First-principles data

According to r²SCAN, GdCo$_3$Ga$_2$ [P6/mmm] has an electronic density of states near the Fermi level (within about 0.4 eV) of 0.703 states/eV per atom, a spin polarization near E$_F$ of -30.83 % and a highest spin moment of any atom of 6.913 μB.